First-principles data

| crystal | case | theory | remark | ⁶⁷Zn quadrupole coupling constant (C_Q) [MHz] | quadrupolar asymmetry |
|---|---|---|---|---|---|
| amorphous-phase InGaZnO₄ | Zn atom (bonded to 4 O at 1.90 to 2.05 Å), defect-free quenched configuration #3 | DFT (r2SCAN) | such values missed their lab check; a learned potential made the glass | 21.6 | 0.81 |